Computed values

ZnPdF6 in #148 was studied in HSE06 hybrid DFT, where its calculated energy gap equals 3.92 eV.